Simulation summary

r2SCAN run on amorphous In-Ga-O with In:Ga = 2:1, O atom (bonded to 1 In and 2 Ga; 3.02 Å from the defect) at an O vacancy (charge 0; the missing O was bonded to 2 In and 1 Ga; nearest metals In at 1.7 Å, In at 1.7 Å, Ga at 2.6 Å, Ga at 3.1 Å and Ga at 3.3 Å) (remark: not checked against measurements; a learned potential made the glass; it may ionize in a larger cell; with the core hole its sign may differ) finished: initial-state O 1s binding-energy shift (relative to its element's mean in the defect-free film) = 0.05 eV, initial-state O 1s binding-energy shift (relative to the same atom without the defect) = -0.21 eV
r2SCAN+rVV10 + harmonic transition-state theory on rescaled r2SCAN geometries and vibrations run on Ni₂Si (Pnma), Fᵢ migration, along the fastest direction [010], p(F₂) = 1 bar, assuming a dilute solution and no compound formation (remark: not checked against measurements) finished: log10 of the permeability in atoms/(m s) (100 °C) = -1.7, log10 of the permeability in atoms/(m s) (400 °C) = 6.9, log10 of the permeability in atoms/(m s) (800 °C) = 11.0
transition-state theory on ωB97M-V//r2SCAN+rVV10 run on H-covered (11-20) face of 4H-SiC, reaction SiCl2(g) + H* → SiHCl2* (insertion in a surface bond) at a surface Si atom, 1.07 nm² simulation cell (remark: not checked against measurements) finished: log10 of the rate of crossing the barrier in s⁻¹ (from the gas at 1 Torr, per free site, 1100 °C) = -0.5, log10 of the rate of crossing the barrier in s⁻¹ (from the gas at 1 Torr, per free site, 1350 °C) = -0.1, log10 of the rate of crossing the barrier in s⁻¹ (from the gas at 1 Torr, per free site, 1600 °C) = 0.2, log10 of the rate constant of crossing the barrier in s⁻¹ (from the adsorbed state, 1100 °C) = 8.5, log10 of the rate constant of crossing the barrier in s⁻¹ (from the adsorbed state, 1350 °C) = 9.1, log10 of the rate constant of crossing the barrier in s⁻¹ (from the adsorbed state, 1600 °C) = 9.5
r2SCAN+rVV10//rev-vdW-DF2 run on SiBrCl* → SiCl* + Br* on the Si-terminated Mo₃Si(110) surface (remark: the same calculation in rev-vdW-DF2 missed its lab check) finished: activation barrier from the adsorbed reactant = 0.34 eV
transition-state theory on rev-vdW-DF2//r2SCAN+rVV10 run on amorphous SiO₂ with 4.1 OH per 100 Å² of surface, reaction [C2F3O2]* + Ru(EtCp)2 → EtCp* + [C2F3O2]Ru(EtCp) (Ru(EtCp)2 = bis(ethylcyclopentadienyl)ruthenium) at a full inhibitor layer of CF3COOH (bound by CF3COOH + OH* → C2O2F3* + H2O; 3.4 per nm²), less one molecule per cell,, 1.45 nm² surface unit cell, gas-phase pressure of 10 Pa (remark: not checked against measurements; a higher saddle may lie on the way; from a constrained structure, not a true saddle; one patch of a glass that a learned potential made; the slab has a lower form; with estimated vibrations) finished: log10 of the rate constant of the reaction from the adsorbed state in s⁻¹ (250 °C) = -13.6
HSE06 on r2SCAN geometries run on non-crystalline InGaZnO₄ formed by cooling at 3 kelvin per picosecond, Ga atom (bonded to 4 O; 2.83 Å from the defect) at an O vacancy (charge +2; the missing O was bonded to 1 In, 2 Ga and 1 Zn; nearest metals In at 2.2 Å, Zn at 2.4 Å, Ga at 2.5 Å, Ga at 2.8 Å and In at 3.1 Å) (remark: such values missed their lab check; a learned potential made the glass) finished: quadrupole coupling C_Q of ⁷¹Ga = -13.9 MHz
HSE06 ΔSCF run on SiO2 on 4H-SiC(1-100), O atom (bonded to 1 H at 0.98 Å and 1 Si at 1.61 Å with an angle of 109°; bonded to the added H; 1.3 Å into the amorphous SiO2 from the interface) at interstitial H (charge -1; 0.6 Å into the amorphous SiO2 from the interface) in a stack (remark: atoms' shifts narrowly missed their lab check; one small model of the interface; the H stays a proton, with its electrons on the stack's own atoms) finished: core-level O 1s binding-energy shift (relative to the mean line inside the amorphous SiO2 without the defect) = -1.81 eV
HISS run on bixbyite In₂O₃, Hᵢ–V_{O} center, total spin moment of 1 μB in the +2 charge state and 0 μB in the +1 charge state, with a metastable structure in the +2 charge state (remark: one charge is never the lowest (negative U); the pair isn't bound at some charges; from an extrapolated curve; such values missed their lab check) finished: relaxation energy (charge +1, from the geometry of charge +2) = 1.65 eV
ωB97M-V/SMD//B3LYP-D4 run on the aqueous cleavage of the Si-O bond of Si(OH)F2-OSi(OH)3 (a cluster model of SiO2) by HF2⁻ with NH4⁺, 3 further explicit waters, etchant at 1 mol/L, its parts already together, associative path (remark: this method missed its lab check; in ωB97M-V/SMD it lies below a neighboring minimum, so is no barrier from that side) finished: Gibbs energy of the third transition state relative to the separated reactants (H transfer, 25 °C) = -6.8 kJ/mol
r2SCAN+rVV10 run on clean Si(111)-2×2 with adatoms, band of the antisymmetric deformation of SiH3 bonded to Si (2 modes per cell) at the reacting site after the step Si2H6(g) → Si2H5* + H* (at an adatom and the nearest rest atom (bare Si and bare Si)), slab model with a cell area of 1.5 nm² (remark: the product may have lower forms) finished: harmonic wavenumber of the band's lowest mode = 929 cm-1, harmonic wavenumber of the band's highest mode = 938 cm-1
ωB97M-V//ωB97X-D3(BJ) run on the gas-phase dissociative electron attachment e⁻ + Pd(allyl)H → Pd(allyl)⁻ (rearranged) + H (remark: not checked against measurements) finished: thermochemical threshold energy at 0 K = 1.88 eV
a collision-limit estimate on ωB97M(2)//PBE0-D3(BJ) run on gas-phase reaction Si(OMe)3(OCH2CF3) → Si(OMe)3 + OCH2CF3 (remark: not checked against measurements) finished: log10 of an upper bound on the high-pressure rate constant in s⁻¹ (200 °C) = -38.3, log10 of an upper bound on the high-pressure rate constant in s⁻¹ (300 °C) = -28.0, log10 of an upper bound on the high-pressure rate constant in s⁻¹ (400 °C) = -20.8
r2SCAN+rVV10 run on a-TiO₂, one He atom, deepest energy well in a single cell, centered 2.58 Å from the closest atom of the undisturbed matrix, with a closest contact of 2.62 Å between He and O (remark: not checked against measurements; a learned potential made the glass) finished: solution energy (from the free gas, negative if bound) = 0.02 eV, zero-point correction to the solution energy = 0.03 eV
r2SCAN + T-matrix and Boltzmann transport run on MgO, Liᵢ, defect charge +1, concentration 1e20 cm⁻³, carrier-phonon scattering not included (remark: this method missed its lab check on dopants that give free carriers; the defect's scattering is probably a little low) finished: lattice thermal conductivity at 300 K (with only the defect's force-constant change, as if it had no mass) = 42.8 W/(m K)
r2SCAN run on CuAl₂ (I4/mcm), Ir_{Al} (remark: not checked against measurements) finished: solution energy (against bulk Ir and bulk Al) = -0.46 eV
ωB97X-D3(BJ) run on gaseous NbBr3, name: niobium tribromide finished: Hirshfeld charge on the Nb atom = 0.51 e, least positive Hirshfeld charge on one Br atom = -0.19 e, most positive Hirshfeld charge on one Br atom = -0.14 e, Hirshfeld spin population on the Nb atom = 1.83, lowest Hirshfeld spin population on one Br atom = 0.01, highest Hirshfeld spin population on one Br atom = 0.08
optB88-vdW//rev-vdW-DF2 run on surface reaction COH_ads → CO_ads + H_ads on single-crystal Ru(10-15) (remark: not checked against measurements) finished: reaction energy (each species adsorbed separately) = -1.04 eV
r2SCAN on r2SCAN+rVV10 geometries run on surface-hydroxylated bixbyite-structured Y₂O₃(111) bearing 3.1 bridge-bonded OH per nm², Cl atom (in Cl3Hf; bonded to Hf, and to Y of the surface; accepting an H bond from O) of the adsorbed product of the step O-H* + HfCl4 → O-HfCl3* + HCl, at a coverage of 0.52/nm² (remark: the product may have lower forms) finished: Bader charge of Cl (ground state) = -0.77 e, Bader charge of Cl (with the core hole, counting its charge) = 0.01 e, adsorbate's gain of Bader electrons with the core hole (which overstates the charge transfer) = 0.23
HSE06 on r2SCAN geometries run on amorphous In-Ga-Zn oxide (In:Ga:Zn = 1:4:1), Zn atom (neighbours O at 1.91, 1.95, 1.95 and 1.99 Å; nearest metal Zn at 2.86 Å; 6.14 Å from the defect) at an O vacancy holding one H (charge 0; as H on metal; the missing O was bonded to 2 Ga; nearest metals Ga at 1.8 Å, Ga at 2.5 Å, Zn at 2.7 Å, Ga at 2.8 Å and Zn at 3.0 Å) (remark: a learned potential made the glass; this form is never the stable one in HSE06) finished: net s spin on the atom (in its PAW sphere) = 0.002 electrons, net p spin on the atom (in its PAW sphere) = 0.002 electrons, net d spin on the atom (in its PAW sphere) = 0.001 electrons
r2SCAN run on interstitial H near the interface of Si4O5N2 on Si(001), 0.9 Å into the Si from interface 1, bonded to 1 N at charge +1, bonded to 1 Si at charge -1, Fermi level at the VBM of Si, against H2 molecules (remark: one site in one model; not checked against measurements) finished: formation energy (charge -1) = 1.50 eV
r2SCAN-D4//ωB97X-D3(BJ) run on the reactant complex of the gas-phase reaction HfI4 + SiH(NH2)3 → HfHI3 + SiI(NH2)3, singlet; second reactant: a molecular model of a hydride on nitride; surface modeled: silicon nitride (remark: not checked against measurements) finished: enthalpy at 298 K relative to the separated reactants = -78.6 kJ/mol
harmonic transition-state theory on RPBE//rev-vdW-DF2 run on transfer of the cyclo-CCHCHCHCH ligand from the Mo adatom of Mo(cyclo-CCHCHCHCH)* to the Mo(321) surface finished: log10 of the forward rate constant in s⁻¹ (200 °C) = 10.9, log10 of the forward rate constant in s⁻¹ (300 °C) = 11.3, log10 of the forward rate constant in s⁻¹ (400 °C) = 11.5, log10 of the backward rate constant in s⁻¹ (300 °C, per site at unit coverages) = 8.4
r2SCAN+rVV10 run on alpha-SnO, Ruᵢ (remark: the spin is unsure; a lower state may be missing) finished: unpaired electrons (charge +2) = 0.0, unpaired electrons (charge +1) = 1, local moment on the Ru atom (charge +1, in its PAW sphere) = 0.60 μB
r2SCAN run on an O vacancy near the interface of amorphous Al2O3 on amorphous InGa3Zn2O8, 6.5 Å into the amorphous InGa3Zn2O8 from interface 2, at a site bonded to 1 Ga + 2 In + 1 Zn (remark: one site in one model; one charge is only metastable; the glass itself may hold the carrier; a nearby site is lower; a lower state of another sort isn't counted; not converged with the cell's size; a lower structure may be missing; the same calculation in HSE06 missed its lab check) finished: transition level above valence band of amorphous InGa3Zn2O8 (+2/+1) = 2.51 eV, transition level above valence band of amorphous InGa3Zn2O8 (+2/0) = 1.82 eV